Q: What does r2SCAN meta-GGA give for PrPd2Ge (space group Pnma)?
A: The 4p orbital population per Ge atom (occupied states) is 2.9 and the centroid of the occupied Ge 4p PDOS (EF = 0) is -3.27 eV.